Computed values

GaSnO2 (space group R-3m, no. 166), (01-12) surface by r2SCAN (remark: on (01−12), N next to Ga, H to O) → NH3 dissociation barrier relative to the adsorbed molecule at the r2SCAN level 0.68 eV, r²SCAN transition state energy for dissociative chemisorption of NH3 -0.151 eV